Simulation summary

At the HSE06 (partly with r²SCAN force constants) + T-matrix and Boltzmann transport level, Na substituting for In in indium gallium zinc oxide in R3m (orientationally averaged, ordered configuration, -2 charge state, without scattering by free carriers) (remark: the same calculation in r2SCAN missed its lab check on dopants that give free carriers; the defect's scattering is probably a little low; the change in the bonds probably reaches beyond the atoms calculated; the real, disordered material conducts heat much less well) shows a lattice thermal conductivity (LTC) with 1 × 10^17 defects/cm^3 at room temperature of 25.4 W m⁻¹ K⁻¹, a lattice thermal conductivity (LTC) with 1 × 10^18 defects/cm^3 at room temperature of 25.3 W m⁻¹ K⁻¹, a phonon thermal conductivity at room temperature and a defect density of 1 × 10¹⁹ cm⁻³ of 24.9 W m⁻¹ K⁻¹, a lattice thermal conductivity κ$_L$ (300 K, 1e20 defects/cm³) of 21.6 W m⁻¹ K⁻¹ and a lattice thermal conductivity at room temperature for a defect concentration of 1 × 10²¹ cm⁻³ of 12.3 W m⁻¹ K⁻¹.

According to r²SCAN + T-matrix and Boltzmann transport, Au substituting for C in 3C-silicon carbide in F$\bar{4}$3m (q = +3, without phonon-carrier scattering) (remark: this method missed its lab check on dopants that give free carriers; the defect's scattering is probably a little low) has a lattice thermal conductivity (LTC) with 1 × 10^17 defects/cm^3 at room temperature of 502 W m⁻¹ K⁻¹, a lattice thermal conductivity (LTC) with 1 × 10^18 defects/cm^3 at room temperature of 483 W m⁻¹ K⁻¹, a phonon thermal conductivity at room temperature and a defect density of 1 × 10¹⁹ cm⁻³ of 381 W m⁻¹ K⁻¹ and a lattice thermal conductivity κ$_L$ (300 K, 1e20 defects/cm³) of 160 W m⁻¹ K⁻¹.